DFT results

Crystal; Space group; Case; Theory; Formation energy [eV per atom]
K₅Mo₄SbO₁₆; P1, triclinic; no spin; r²SCAN; -2.13